Computed values

Within r2SCAN meta-GGA, a dilute Mn dopant in Cu$_{3}$AsS$_{4}$ (No. 215) (remark: it replaces As) is found to have an enthalpy of dissolution per solute atom at saturation of -0.05 eV, a ΔV on adding the solute of -2.5 Å³ per solute atom and an impurity magnetic moment of 3.7 μ_B.
Within r2SCAN meta-GGA, a (110) slab of BiRuO$_{4}$ (No. 15) (top layer O, then Ru) is found to have an E$_{vac}$ − E$_{F}$ of 5.50 eV.
The (010) surface of PdP2O6 (Pmna) (ending in half a plane of Pd over 2 O, from the bulk band edges) was studied in HSE06 hybrid DFT, where its CBM depth below vacuum equals 4.38 eV.
Interstitial As diffusion in gallium(III) phosphide (q = -1) was studied in RPA+ on HSE06's orbitals, where its barrier to long-range migration in 3D equals 1.05 eV.